Computed values

According to r2SCAN-D4//ωB97X-D3(BJ), the gas-phase EI fragmentation pathway Al(NH₂)₂ + e⁻ → [Al(NH₂)]⁺ + NH₂ + 2e⁻ (remark: not checked against measurements) has a 0 K thermochemical limit for the reaction of 10.98 eV.
According to ωB97X-D3(BJ), gaseous ZrCl2I (name: dichloroiodozirconium) has an E_ZPE of 0.079 eV.
At the transition-state theory on r2SCAN+rVV10 level, the etch step *Al + *OH + HF(g) + H2O(g) → *Al-F + H2O(g) + H2O(g) (HF turning OH into H2O, with H2O as the proton's relay) on AlN(0001) with 75% of the top-layer Al atoms terminated by OH and 25% by H₂O (simulation box with 1.00 nm² in-plane area) (remark: not checked against measurements; a lower path may exist; other bonds change too; the polar slab has an unscreened field; the products lie above the transition state; the surface is metastable, as it has a lower form) shows a log10 of the rate constant of crossing the barrier in s⁻¹ (from an intermediate, 25 °C) of 1.4, a log10 of the rate constant of crossing the barrier in s⁻¹ (from an intermediate, 250 °C) of 6.5 and a log10 of the rate constant of crossing the barrier in s⁻¹ (from an intermediate, 600 °C) of 9.3.
According to B2GP-PLYP-D3(BJ)//ωB97X-D3(BJ), the gas-phase dissociative ionization e⁻ + ZnH(SMe) → ZnH⁺ + SMe + 2 e⁻ (remark: not checked against measurements) has a 0 K thermochemical limit for the reaction of 11.19 eV.
At the DFT-PBEsol level, PbHfO₃ perovskite (fully relaxed, R3c, pseudocubic setting, a ≤ b ≤ c) (remark: the same calculation in PBEsol on the r2SCAN+rVV10 structure missed its lab check) shows an optical dielectric constant along the a axis of 6.11, a bb component of the electronic dielectric tensor of 6.11 and an ε^∞_cc of 6.10.
At the CCSD(T)//PBE0-D3(BJ) level, the gas-phase reaction LiMe → Li + Me (remark: not checked against measurements) shows a BDE_298 of 199.8 kJ mol⁻¹.
At the r2SCAN with semicore states level, an O atom (bonded to 2 In and 2 Zn at 1.93 to 2.26 Å) in amorphous In-Ga-Zn oxide (In:Ga:Zn = 5:1:3) (defect-free, quenched sample 4) (remark: such values missed their lab check; a learned potential made the glass) shows a ¹⁷O quadrupole coupling constant (C_Q) of -1.91 MHz.
At the r2SCAN+rVV10 level, the etch step (*Ge)2(*GeF)GeF + HF(g) → (*Ge)2GeF2 + *GeHF (HF breaking the Ge-Ge dimer bond) on fluorine-passivated Ge(100)-2×1 surface with one fluorine atom on each dimer atom (simulation box with 1.28 nm² in-plane area) (remark: so low a frequency is only rough) shows a transition-state imaginary frequency ν‡ (lower limit) of 129 1/cm.
According to CCSD(T)//PBE0-D3(BJ), the gas-phase reaction TaCl4(OEt) → TaCl4(OH) + C2H4 (remark: not checked against measurements) has a reaction enthalpy ΔHr at T = 298 K of 82.7 kJ mol⁻¹.
According to r2SCAN+rVV10, the band of the bend of OH bonded to Si (mixed with the Si-O stretch of OH bonded to Si; the higher in wavenumber of 2 such; 2 modes per cell) at the reacting site before the step O-H* + O-MoCl4* → (O)2MoCl3* + HCl (earlier: MoCl5 binds at O-H and loses Cl as HCl) on amorphous SiO2 with 4.1 OH per nm² (1.5 nm² cell) (remark: one small patch, and a learned potential made the glass) has a relative contribution of the named vibration to the band of 60 %.
According to HSEsol, interstitial Fe in wurtzite GaN (P6₃mc) (ground-state configuration in each charge state) (remark: not checked against measurements) has a defect relaxation volume in charge state +1 at EF = E_VBM of 10.9 Å3, a relaxation volume ΔV_rel of the +1 charge state, Fermi energy at the conduction band edge of 16.8 Å3, a biaxial strain coefficient of the formation energy ((001) plane, tensile strain positive) in charge state +1, Fermi energy at the valence-band maximum of -282 meV/% and a dE^f/dε under [100] uniaxial tension, charge state +1, EF = EV of -94 meV/%.
At the DLPNO-CCSD(T)/CBS//B3LYP-D4 plus ωB97M-V/SMD solvation level, Si–O scission in SiO₂ by NH₂OH(aq) (attacking atom: O, cluster model: Si(OH)₂F-OSiH₃) (3 extra explicit H2O, [etchant] = 1 M, associative pathway) (remark: this method missed its lab check) shows a ΔG of the reactant complex vs. separated reactants (25 °C) of 23.0 kJ mol⁻¹, a Gibbs free energy of the first transition state (Si-O bond formation) relative to the separated reactants at 25 °C of 44.7 kJ mol⁻¹, a Gibbs free energy of the first intermediate (adduct) relative to the separated reactants at 25 °C of 18.7 kJ mol⁻¹, a G_rel of the 2nd TS (H transfer, 25 °C, reference: reactants at infinite separation) of 80.0 kJ mol⁻¹, a free energy of intermediate 2 (an adduct) with respect to the isolated reactants at 25 °C of 75.3 kJ mol⁻¹ and a ΔG(separated reactants → Si-O cleavage TS3) at 25 °C of 81.7 kJ mol⁻¹.
According to RPBE//rev-vdW-DF2, the reaction CH3C(CH2)NH* → CH3C(CH2)N* + H* on Cu(111) (remark: not checked against measurements) has a reaction energy at infinite separation of the adsorbed species of 0.72 eV.
At the CCSD(T)//ωB97M-V level, the gas-phase reaction In(NEtMe)3 + H2S → In(NEtMe)2(SH) + HNEtMe (remark: not checked against measurements; the reactants first form a complex; the barrier from the reactants' complex may be much higher) shows a Δ‡H (one step, 298 K, from separated reactants) of -32.3 kJ mol⁻¹.
According to rev-vdW-DF2, the reaction NiCp(NO)* → Ni(NO)* + (Cp)* on Si-terminated NiSi2(111) has a transition-state Ni–C bond length for the bond being broken of 2.22 Å, an imaginary frequency of the transition state (magnitude, rigid slab) of 54 1/cm, a net Bader charge of the adsorbate at the transition state of -1.14 e and a ZPE correction to the forward barrier of -0.03 eV.
At the r2SCAN ΔSCF on r2SCAN+rVV10 geometries level, a surface Mo atom (bonded to 2 O and 10 Mo, and to C of the adsorbate; 1.2 Å below the adsorbate-free surface's top heavy atom) beside reacted W(CO)6 (split into C5O5W (on Mo and O) and CO (on Mo)) on p(2×1)-O/Mo(110) (0.5 ML, threefold hollow) (adsorbate coverage of 0.89 per nm²) (remark: its lab check passed, but had no case like this; other products may be lower) shows a BE(Mo 3d5/2) relative to the Fermi edge with single-line experimental calibration of 228.20 eV, a Mo 3d5/2 CLS relative to the substrate component of 0.30 eV, an initial-state contribution to the substrate-referenced molybdenum 3d5/2 binding-energy shift of 0.36 eV and a ΔBE_final(Mo 3d5/2) vs. substrate peak of -0.06 eV.